DFT results

1. TiVO4 (space group Pmc21), (010) surface, 8.7 Å film: PBEsol calculated band gap 0.0 eV
2. Y6As3TeS2 (space group C2/m), neutral Y vacancy (next to 3 As, 1 S and 2 Te), 36-atom cell: r²SCAN+SOC density of states within about 0.4 eV of the Fermi level 0.275 states/eV per atom
3. SnGe2ZnO4 (space group Pm): LDA formation energy -1.4 eV/atom
4. InGaS2 (space group C2/c), (010) slab, 11.9 Å thick film: HSE06 calculated band gap 0.8 eV
5. YZrN2 (space group R-3m): PET-OMAD-S (machine-learned potential) shear modulus (Hill average) 142.2 GPa, Young's modulus (Hill average) 341.9 GPa, elastic constant C11 372.9 GPa, elastic constant C12 89.94 GPa, elastic constant C13 111.2 GPa, elastic constant C33 350.4 GPa
6. KHCl2 (space group C2/m): PBEsol calculated band gap 5.5 eV
7. EuGe2-type barium silicide, neutral Ni_i, 54-atom simulation cell: r²SCAN+rVV10 density of states within about 0.4 eV of the Fermi level 0.290 states/eV per atom
8. C14 Laves phase TiCr2: vdW-DF2 density of states within about 0.4 eV of the Fermi level 0.843 states/eV per atom